{"formula": "LaNi2Sb2", "sg": "C2/m", "xc": "r2SCAN", "formation energy [eV per atom]": -0.7}
{"formula": "ScSbTe", "sg": "I4/mmm", "xc": "r2SCAN+rVV10", "reflectance at a wavelength of 450 nm [%]": 49, "reflectance at a wavelength of 550 nm [%]": 49, "reflectance at a wavelength of 633 nm [%]": 52, "reflectance at a wavelength of 650 nm [%]": 52}
{"formula": "VNi4Zn3", "sg": "P4/mmm", "xc": "r2SCAN", "V/N [Å^3/atom]": 12}
{"formula": "SrLa2SnC", "sg": "P4/mmm", "xc": "HSE06", "bandgap calculated with spin–orbit coupling (SOC) [eV]": 0.00}
{"formula": "Sb2OSeS", "sg": "C2/m", "xc": "r2SCAN+rVV10", "average electron effective mass [m_0]": 0.36}
{"formula": "Ca2AcNbN4", "sg": "Pmn2_1", "xc": "HSE06", "calculated Eg [eV]": 3.0}
{"formula": "SrPtTe", "sg": "P6_3/mmc", "xc": "HSE06", "calculated Eg [eV]": 0.0}
{"formula": "La6SnP2Se3", "sg": "C2/m", "xc": "r2SCAN+rVV10", "calculated Eg [eV]": 0.0}
{"formula": "SrCaPd5As2", "sg": "P4/mmm", "xc": "r2SCAN", "width of the hyperbolic region [eV]": 0.00, "avg. Im ε_inter for λ from 800 to 2500 nm": 31}
{"formula": "Li3Ce3PaS8", "sg": "R-3m", "xc": "r2SCAN", "DOS effective mass md* of the conduction band [m_0]": 1.1, "effective DOS Nc (T = 300 K) [cm⁻³]": 2.9e+19, "E(next same-spin CB) − E(lowest CB) [eV]": 0.05, "opposite-spin CB edge relative to the overall CB minimum [eV]": 0.23, "effective hole mass [m_0]": 21, "mdh* [m_0]": 6.7}
{"formula": "SrCaBi3", "sg": "Pnna", "xc": "r2SCAN+rVV10", "Bi 6s orbital occupancy per atom": 1.9, "occupied Bi 6s band center relative to the Fermi level [eV]": -10.72, "Bi 6p orbital occupancy per atom": 3.9, "occupied Bi 6p band center relative to the Fermi level [eV]": -2.26}
{"formula": "Rb2KCrI6", "sg": "R-3", "xc": "r2SCAN+U+rVV10", "V/N [Å^3/atom]": 42}